Compound & Symmetry & Case & Method & Remark & Result \\
\hline
surface-hydroxylated m-HfO$_2$($\bar{1}$11) (2.3 OH_t and 2.3 OH_br per nm²) & - & N atom (in C12H29N3Ta; bonded to C and Ta, and to Hf of the surface) of the adsorbed product of the step O-H* + Ta(NtBu)(NEt2)3 → O-Ta(NtBu)(NEt2)2* + HNEt2, areal coverage of 0.76 per square nanometer & HSE06 ΔSCF on r²SCAN+rVV10 geometries & not checked against measurements; the product may have lower forms & core-level N 1s binding-energy shift (relative to N bonded to C and Ta in gaseous Ta(NtBu)(NEt2)3) -0.08 eV \\
cubic Cu & Fm$\bar{3}$m & substitutional Sb atom (SbCu) & r2SCAN & not checked against measurements & heat of solution of Sb from bulk antimony 0.79 eV \\
tetragonal rutile O$_2$Sn & - & substitutional Co on the Sn site (CoSn), charge +1, spin 1, about C2v symmetry, nucleus: Sn with 6 O at 2.06 to 2.09 Å, 3.15 Å from the atom with the most spin, mean of 2 alike & DD-PBE0 on HSE06 geometries & the ground state is unsure; the isotropic part lacks core polarization & ¹¹⁹Sn isotropic hyperfine parameter 19.2 MHz; anisotropic part (A∥ − a)/2 of the ¹¹⁹Sn hyperfine interaction -0.40 MHz \\
cubic Ir & Fm$\bar{3}$m & aluminum impurity atom on the (111) facet, Al adatom attached to the close-packed B-type step (triangular microfacet) of unreconstructed vicinal (332), terrace width 12.5 Å, one Al per 8.1 Å of step & PBEsol & converged only to about 0.04 eV & work function minus that of the bare surface -0.19 eV \\
amorphous indium zinc oxide with an atomic In:Zn ratio of 1:5 & - & Zn atom (bonded to 5 O; to 4 O without the defect; 2.70 Å from the defect) at interstitial H (charge -1; as a hydroxyl; nearest metals Zn at 2.4 Å, Zn at 2.4 Å, Zn at 2.7 Å, Zn at 2.7 Å and Zn at 3.0 Å) & r2SCAN & not checked against measurements; a learned potential made the glass; it may ionize in a larger cell; metals trap two of the electrons, and in HSE06 such forms are almost never as stable as charge +1; includes a lasting rearrangement of the glass; without the cell's charged background, about 0.2 eV higher per unit of positive charge; with the core hole its sign may differ & Zn 1s BE shift (initial state only) vs. mean Zn BE of the defect-free film 0.05 eV; defect-induced initial-state shift in the Zn 1s binding energy of the same atom 0.00 eV \\
aqueous oxidation of the Si-H bond of Si(GeH$_3$)$_3$-H (a SiGe cluster model) by H$_2$O$_2$ with NH$_3$ & - & +3 explicit H2O, [preassociated etchant] = 1 M, stepwise oxidation & r²SCAN-D4/SMD//B3LYP-D4 & this method missed its lab check & activation free energy at 25 °C (largest rise from the reactants or any earlier minimum) 68.1 kJ mol⁻¹; log10 of the per-bond transition state theory rate in s⁻¹ at 25 °C with 1 M preformed etchant complex 0.9 \\
cubic cobalt silicide CoSi$_2$ & Fm$\bar{3}$m & interstitial Ar atom (Ar$_\text{i}$), Ar replaces Co and the displaced Co goes off-lattice (lowest-energy site), 8 Si/1 Co neighbours, vs. Ar gas & r²SCAN+rVV10 on rescaled r²SCAN geometries & not checked against measurements & solution energy without ZPE correction 7.43 eV; E$_{sol}$ incl. r2SCAN ZPE 7.47 eV \\
clean Al(111) & - & band of the symmetric Si-C stretch of CH3 bonded to Si (one mode per cell) at the reacting site before the step SiMe3* → SiMe2* + Me* (earlier: SiMe3(NMe2) dissociates at its bond to NMe2), cell covering 1.1 square nanometres & rev-vdW-DF2 & not checked against measurements & infrared intensity per cell for polarization perpendicular to the surface 6.5 km/mol \\